Computed values

1. glassy Hf2Si2O5N2, reaction Hf-O + H2 → Hf-H + H-O of one molecule with one Hf-O bond, at one representative 2.11 Å Hf–O bond, attacked Hf coordinated by 4 O and 2 N, leaving O by 1 Si and 2 Hf at 97° and 100° to that bond: r2SCAN+rVV10 (remark: a learned potential made the glass; the search may have missed a lower form) computed gap of the cell at Γ (in the product) 3.41 eV
2. In-Ga-Zn oxide (amorphous, 2:3:1 metal atomic ratio), In atom (bonded to 5 O at 2.05 to 2.11 Å), undefected host, quenched structure no. 6: r2SCAN (remark: such values missed their lab check, which had only other elements; a learned potential made the glass) quadrupole coupling C_Q of ¹¹⁵In 201 MHz, field-gradient asymmetry η 0.46
3. single Nb_Mo defect on a site 4.0 Å under the stepped (321) surface of Mo: rev-vdW-DF2 (remark: this method missed its lab check on pure metals) substitution energy (Nb taken from solid Nb, Mo returned to solid Mo) -0.37 eV
4. amorphous InZnO_x (In/Zn = 1/1), O atom (bonded to 4 Zn; 3.19 Å from the defect) at an O vacancy holding one H (charge +1; as H on metal; the missing O was bonded to 1 In and 2 Zn; nearest metals Zn at 1.7 Å, Zn at 1.9 Å, In at 2.2 Å, Zn at 3.3 Å and Zn at 3.5 Å): LAK on r2SCAN geometries (remark: such values missed their lab check; a learned potential made the glass) quadrupole coupling C_Q of ¹⁷O -2.30 MHz
5. silicon (100) surface (2×1) whose dimers each carry one hydrogen atom and one NH2 group, with all the groups on the same side of the row, surface N atom (bonded to H and Si, and to In of the adsorbate; level with the adsorbate-free surface's top heavy atom) beside the adsorbed product of the step N-H* + InMe3 → N-InMe2* + CH4, at a coverage of 0.85/nm²: HSE06 ΔSCF on r2SCAN+rVV10 geometries (remark: its lab check passed, but had no case like this; the product may have lower forms) core-level N 1s binding energy (from the vacuum level of the adsorbate-free surface, calibrated to one measured line) 400.76 eV
6. an extra W atom in hydrogenated amorphous silicon carbide (SiC:H) with 42% H, Fermi level at mid-gap: DD-PBE0 on r2SCAN geometries (remark: not checked against measurements; the glass is a bond-switching model; no lower charge was tried) most stable charge state 0.00 e
7. non-crystalline In2O3, O atom (bonded to 3 In; 2.85 Å from the defect) at interstitial H (charge -1; as a hydroxyl; nearest metals In at 2.7 Å, In at 2.8 Å, In at 2.9 Å, In at 3.2 Å and In at 3.7 Å): HSE06 on r2SCAN geometries (remark: such values missed their lab check; a learned potential made the glass; metals trap two of the electrons, and in HSE06 such forms are almost never as stable as charge +1) quadrupole coupling C_Q of ¹⁷O 4.94 MHz
8. transition state of the gas-phase reaction MoO2(acac)2 + SiH(NH2)3 → MoH(O)2(acac) + Si(NH2)3(OC(CH3)(CHC(O)(CH3))), singlet path; second reactant: a molecular model of a hydride on nitride; surface modeled: silicon nitride; acac: acetylacetonate: ωB97X-V Si-O distance (forming bond) 2.14 Å, Si-O Mayer bond order (forming bond) 0.33
9. bare (010) facet of the β polymorph of Ga2O3, ordered monolayer of the thiol C18H38S (R-SH → RS* + H*, R = octadecyl, H* on a surface anion): rev-vdW-DF2 (remark: this kind of calculation missed its lab check; at one density or more, includes a rearrangement of the surface) packing density with the lowest energy per molecule (out of 1.46, 2.91 and 4.37) 1.46 molecules/nm²
10. In-Ga-Zn oxide (amorphous, 3:2:1 metal atomic ratio), H atom (of a hydroxyl; nearest O at 0.973 and 2.31 Å; its O has Ga at 2.10 Å (which has 5 O), In at 2.14 Å (5 O), In at 2.33 Å (6 O)) at interstitial H (charge -1; as a hydroxyl; nearest metals Ga at 2.6 Å, In at 2.7 Å, In at 2.8 Å, In at 3.0 Å and In at 3.4 Å): LAK on r2SCAN geometries (remark: such values missed their lab check, which had only other elements; a learned potential made the glass; it may ionize in a larger cell; metals trap two of the electrons, and in HSE06 such forms are almost never as stable as charge +1) quadrupole coupling C_Q of ²H 0.275 MHz, field-gradient asymmetry η 0.03
11. bare θ-TaN(0001), ending in Ta, ordered monolayer of the amine C4H11N (R-NH2 → RNH2*, R = butyl): rev-vdW-DF2 (remark: not checked against measurements; the uncoated surface has a lower, rebuilt form; a small difference, which magnifies errors) reaction energy per added molecule (on going from 3.84 to 4.48 per nm², negative if favourable) -1.3 eV, reaction energy per added molecule (on going from 4.48 to 5.38 per nm², negative if favourable) -0.8 eV
12. cubic Sc2O3 [Ia-3], interstitial Zn, in the lowest form on its migration path: PBEsol (remark: not checked against measurements) relaxation volume (charge +2, Fermi level at the valence band top) 7.1 Å³, relaxation volume (charge +2, Fermi level at the conduction band bottom) 9.1 Å³
13. cubic ordered ZnSe0.25S0.75 [P-43m], substitutional Si impurity at the Zn site (SiZn), atomically ordered alloy: r2SCAN with HSE06 band edges (remark: such peaks were too low in GaN) emission peak if radiative (hole capture at charge 0) 1.22 eV
14. gas-phase ligand-exchange reaction BCl(CH2CH3)2 + Zn(C2H5)2 → B(CH2CH3)3 + Zn(C2H5)Cl: ωB97M-V//ωB97X-D3(BJ) Eckart tunneling factor at the highest transition state (100 °C) 1, Eckart tunneling factor at the highest transition state (200 °C) 1, Eckart tunneling factor at the highest transition state (300 °C) 1, Eckart tunneling factor at the highest transition state (400 °C) 1
15. cubic Ta [Im-3m], Ta-site Au impurity at the edge dislocation (b = 1/2⟨111⟩), b = 1/2⟨111⟩, ξ ∥ ⟨112⟩, (110) glide plane, defect repeated periodically every 8.0 Å along the line: PBEsol distance from Au to its nearest atom (at the core) 2.63 Å, Löwdin charge of Au (at the core) 0.74 e, distance of its best site from the core's centre 0.8 Å, excess Voronoi volume of its best site in the clean core -2.7 %
16. thermal ALD Pt on Pt(111), pulse sequence PtF6 → NH3 → H2, doses: 10 Pa for 2 s then 100 Pa for 10 s then 100 Pa for 10 s, with 5 s purges: a mean-field microkinetic model on optB88-vdW//rev-vdW-DF2 (worse than guessing on published processes) (remark: this model missed its lab check; saturation is unsure, as dense layers rebuild the surface; etching; that may be false, as this functional puts deposition too far uphill) net Pt growth per cycle (300 °C) -0.16 atoms/nm², net Pt growth per cycle (400 °C) -0.70 atoms/nm²
17. In-Ga-Zn oxide (amorphous, 5:1:3 metal atomic ratio), O atom (of a hydroxyl; neighbours Zn at 2.20 Å (which has 5 O), In at 2.25 Å (6 O), In at 2.32 Å (5 O), In at 2.46 Å (6 O); H at 0.975 Å; 0.98 Å from the defect) at interstitial H (charge +1; as a hydroxyl; nearest metals Zn at 2.6 Å, In at 2.6 Å, In at 2.7 Å, In at 2.7 Å and In at 2.8 Å): LAK with a full core hole on r2SCAN geometries (remark: such values missed their lab check; a learned potential made the glass) shift of the onset of the O K-edge absorption (relative to the same atom without the defect) 2.24 eV, shift of the centroid of the O K-edge absorption (relative to the same atom without the defect) 1.01 eV
18. Ge self-diffusion in bulk diamond-cubic Ge, charge state q = 0: PBEsol (remark: not checked against measurements) formation energy of the Ge vacancy 2.36 eV, formation energy of the Ge self-interstitial 2.99 eV
19. CH3O adsorbed on Ru(0001) precovered with 3.1 Me-amd per nm², 1.59 nm² cell, Me-amd: N,N'-dimethylacetamidinate: r2SCAN+rVV10//rev-vdW-DF2 (remark: the same calculation in rev-vdW-DF2 missed its lab check on clean surfaces; the clean surface's cell may differ in width) change in adsorption energy from the clean surface (positive if weaker) 0.64 eV
20. bare zinc-blende ZnS(110), S atom (bonded to H and C, and to Zn of the surface) of intact adsorbed EtSH, at a coverage of 0.82/nm²: r2SCAN ΔSCF on r2SCAN+rVV10 geometries (remark: not checked against measurements) core-level S 2p3/2 binding-energy shift (relative to S bonded to H and C in gaseous EtSH) -0.02 eV, initial-state part of the S 2p3/2 shift (relative to S bonded to H and C in gaseous EtSH) 1.85 eV, final-state (screening) part of the S 2p3/2 shift (relative to S bonded to H and C in gaseous EtSH) -1.87 eV
21. gas-phase ligand-exchange reaction HfCl4 + BBr3 → HfBrCl3 + BBr2Cl: ωB97X-D3(BJ) transition-state entropy at 298 K and 1 bar (relative to the separated reactants, singlet path, step 1 of 2) -161.1 J/(mol K), zero-point contribution to the transition-state enthalpy (relative to the separated reactants, singlet path, step 1 of 2) 0.5 kJ/mol
22. gaseous Te(OH)(OtBu)⁻, doublet, anion of: (tert-butoxo)(hydroxo)tellurium: ωB97X-D3(BJ) shortest Te-O distance (center to ligand) 2.137 Å, longest Te-O distance (center to ligand) 2.170 Å, O-Te-O angle 170 degrees
23. nitrogen on the oxygen site near the interface of a-HfO2 on a-InGa3Zn2O8, 2.3 Å from interface 1 in a-InGa3Zn2O8, coordinated by 2 Ga and 1 In: r2SCAN (remark: one site in one model; the glass itself may hold the carrier; includes a wider rearrangement of the stack; not converged with the cell's size; its depth differs with its charge; the same calculation in HSE06 missed its lab check) transition level above valence band of amorphous InGa3Zn2O8 (+5/+4) 0.19 eV, transition level above valence band of amorphous InGa3Zn2O8 (+4/+1) 1.35 eV
24. Si3N4/Al0.25Ga0.75N stack with interfaces on the polar Al0.25Ga0.75N faces, N atom (bonded to 2 Si at 1.73 to 1.74 Å and 1 Ga at 1.88 Å; 2.9 Å from the defect's centre; 1.1 Å into the amorphous Si3N4 from the interface at the metal face (0001) of Al0.25Ga0.75N) at an N dangling bond (backed by two Si and one Ga) (charge -1; 1.3 Å into the amorphous Si3N4 from the interface at the metal face (0001) of Al0.25Ga0.75N) in a stack: PBEsol ΔSCF on HSE06 geometries (remark: atoms' shifts narrowly missed their lab check; one small model of the interface) core-level N 1s binding-energy shift (relative to the same atom without the defect) -0.52 eV, initial-state part of the N 1s shift (relative to the same atom without the defect) -0.49 eV, final-state (screening) part of the N 1s shift (relative to the same atom without the defect) -0.03 eV